Computed values

| Formula | Space group | Case | Method | N(E) within ~0.4 eV of E_F [states/eV per atom] |
|---|---|---|---|---|
| hexagonal Co6MgP4 | #187 | -1% uniaxial strain along [0001] | DFT-LDA | 0.583 |